compound & symmetry & functional & result \\
\hline
ScAuSi & P-6m2, hexagonal & the RPA on formation and cohesion (on PBEsol's orbitals) & cohesive energy by the RPA 4.47 eV per atom; formation energy by the RPA -0.74 eV per atom \\
Pd2In & Pnma, orthorhombic & the RPA on formation and cohesion (on PBEsol's orbitals) & cohesive energy by the RPA 3.73 eV per atom \\